Compound, Symmetry, Case, Theory, Density of states within about 0.4 eV of the Fermi energy [states/eV per atom]
Ag₂Pt₃, #166, -, GGA-PBEsol, 0.825
In₂ZnY, #123, -, HSE12s, 0.306
Mo₃NbSe₆Te₂, #156, "P(Te) center (site 1 of 2), 1 in 8", r²SCAN-L, 0.381
Mg5VRh6, Cmmm, -, N12, 0.500
YLaBC₂, #107, "neutral La(Y) center, 25-atom cell", r²SCAN+SOC, 0.261
Sn₄Ni₂Pt, #166, "neutral Pt(Sn) center (10-fold site), 28-atom cell", GGA-PBEsol, 0.431
Pd₂CaP₂, #10, "neutral V(Ca) center, 30-atom cell", HSE, 0.239
YMg₃, #221, "neutral V(Mg) center, 32-atom cell", HSE, 0.625
Al₂Zn₁₃, #166, "neutral V(Zn) center (9-fold site), 30-atom cell", HSE, 0.272
Mo₅W₆Nb, #71, -, r²SCAN, 0.450
W₂Nb₅Ta₅, #12, "Zr(Ta) center (next to 6 Nb, 6 Ta and 2 W), 1 in 15", HISS, 0.924
Pt₄Hf₃Si₄, #12, "As(Si) center (next to 3 Hf and 6 Pt), 1 in 12", HSE, 0.233